DFT results

BiLaCaBaO₆ in P4₂/nnm, no. 134 by DFT (r2SCAN) (remark: has imaginary modes) → wavenumber of the most imaginary phonon mode -113 cm⁻¹, largest phonon frequency in the Brillouin zone 640 cm⁻¹
HfCaN₂ in R-3m, no. 166, at 600 K by DFT (r2SCAN) → phonon frequency at which cumulative κ_lat reaches 50% of the total 111 cm⁻¹, phonon frequency at which cumulative κ_lat reaches 90% of the total 300 cm⁻¹